compound & space group & functional & screening parameter μ [Å⁻¹] \\
\hline
aluminium orthophosphate (AlPO4) & Pnma, No. 62 & a fit to the RPA's screening (on r2SCAN's bands) & 1.47 \\